First-principles data

compound	case	method	remark	result
gas-phase reaction cyclo[CH(CH2CH3)CH2CH2CH2CH2CH2] → cyclo[C(CH2CH3)CH2CH2CH2CH2CH] + H2	-	r²SCAN-D4//ωB97M-V	the same calculation in ωB97M-V missed its lab check on main-group barriers	ΔH‡ at 298 K for one step 415.4 kJ mol⁻¹
the gas-phase reaction Sc(OEt)3 + NH3 → Sc(NH2)(OEt)2 + EtOH	-	ωB97M-V//PBE0-D3(BJ)	not checked against measurements; the saddle lies below the separated products; the reactants first form a complex; the barrier from the reactants' complex may be much higher	H_TS − ΣH(separated reactants) at 298 K, one step -26.3 kJ mol⁻¹; activation Gibbs energy ΔG‡ at 298 K and 1 bar for a single step, with separated reactants as the zero of energy 24 kJ mol⁻¹; activation Gibbs energy ΔG‡ at 500 K and 1 bar for a single step, with separated reactants as the zero of energy 59 kJ mol⁻¹; activation Gibbs energy ΔG‡ at 700 K and 1 bar for a single step, with separated reactants as the zero of energy 94 kJ mol⁻¹
gas-phase reaction RuCp2 + Si(CH3)(OSiH3)3 → Ru(CH3)Cp + Si(OSiH3)3(cyclo[CHCHCHCHCH])	second reactant: a molecular model of a methyl; surface modeled: a low-k organosilicate	PBE0-D3(BJ)//ωB97X-D3(BJ)	not checked against measurements; the saddle lies below the separated products; another of the model's groups binds in the highest saddle, which may lie too low; part of the path wasn't followed, so the barrier may be higher	activation enthalpy at 298 K relative to the separated reactants on the singlet surface 324.3 kJ mol⁻¹
the gas-phase reaction SiI4 + H2S → SiI3(SH) + HI	-	ωB97M(2)//PBE0-D3(BJ)	not checked against measurements; the barrier from the reactants' complex may be much higher	H_TS − ΣH(separated reactants) at 298 K, one step 141.6 kJ mol⁻¹
gas-phase reaction AlCl2(O2CH) → AlHCl2 + CO2	-	PBE0-D3(BJ)	not checked against measurements	enthalpy of activation, ΔH‡, at T = 298 K for one step 179.1 kJ mol⁻¹; Δ‡S (one step, 298 K, 1 bar) 9 J/(mol K)
gas-phase reaction ZnMe(OEt) → ZnMe(OH) + C2H4	-	r²SCAN-D4//PBE0-D3(BJ)	not checked against measurements	enthalpy of activation, ΔH‡, at T = 298 K for one step 238.3 kJ mol⁻¹
gas-phase reaction WCl5 + SiF(OSiH3)3 → WCl4F + SiCl(OSiH3)3	second reactant: a molecular model of a fluoride; surface modeled: silica	ωB97M-V//ωB97X-D3(BJ)	not checked against measurements; strong spin-orbit coupling is left out	enthalpic barrier at 298 K from infinitely separated reactants along the doublet reaction path 62.9 kJ mol⁻¹
the gas-phase reaction P(NEt2)3 + H2O → P(NEt2)2(OH) + HNEt2	-	ωB97M(2)//PBE0-D3(BJ)	not checked against measurements; the barrier from the reactants' complex may be much higher	H_TS − ΣH(separated reactants) at 298 K, one step 127.7 kJ mol⁻¹
the gas-phase reaction TaMe5 + NH3 → TaMe4(NH2) + CH4	-	ωB97M(2)//PBE0-D3(BJ)	not checked against measurements; the barrier from the reactants' complex may be much higher	H_TS − ΣH(separated reactants) at 298 K, one step 32.8 kJ mol⁻¹
gas-phase reaction SbH2(OEt) → SbH3 + MeCHO	-	CCSD(T)//PBE0-D3(BJ)	not checked against measurements	enthalpy of activation, ΔH‡, at T = 298 K for one step 229.4 kJ mol⁻¹
gas-phase reaction In(OEt) → In(OH) + C2H4	-	r²SCAN-D4//PBE0-D3(BJ)	not checked against measurements	enthalpy of activation, ΔH‡, at T = 298 K for one step 246.3 kJ mol⁻¹
vapor-phase SiH4 addition to WO2Cl2 producing W(SiH3O)(OH)Cl2	-	ωB97M-V//ωB97X-D3(BJ)	not checked against measurements; strong spin-orbit coupling is left out	activation enthalpy at 298 K relative to the separated reactants on the singlet surface 216.2 kJ mol⁻¹
the gas-phase oxidative addition Ru(C6H6) + H2O → RuH(C6H6)(OH)	-	CCSD(T)//ωB97X-D3(BJ) (ωB97X-V for some structures)	the same calculation in ωB97M-V missed its lab check on activation energies; its basis overbinds saddles with such heavy atoms, so the barrier is probably too low	ΔH‡ (298 K, triplet path, vs. separated reactants) 31.0 kJ mol⁻¹
metathesis reaction Ta(CH3)3Cl2 + Si2H6 → TaH(CH3)2Cl2 + CH3SiH2SiH3 in the gas phase	-	r²SCAN-D4//ωB97X-D3(BJ)	not checked against measurements	activation enthalpy at 298 K relative to the separated reactants on the singlet surface 110.4 kJ mol⁻¹
gas-phase reaction SiH2Cl2 + HF → SiHFCl2 + H2	-	r²SCAN-D4//PBE0-D3(BJ)	not checked against measurements; the barrier from the reactants' complex may be much higher	H_TS − ΣH(separated reactants) at 298 K, one step 104.8 kJ mol⁻¹
gas-phase reaction RuO4 + SiF(OH)(OSiH3)2 → RuO3(OSiF(OSiH3)2)(OH)	second reactant: a molecular model of a silanol beside a fluoride; surface modeled: silica	PW6B95-D3(BJ)//ωB97X-D3(BJ)	not checked against measurements	activation enthalpy at 298 K relative to the separated reactants on the singlet surface 114.6 kJ mol⁻¹